As4MoRb2Ru3 in C222, #21 by DFT-r2SCAN -> formation energy -0.38 eV per atom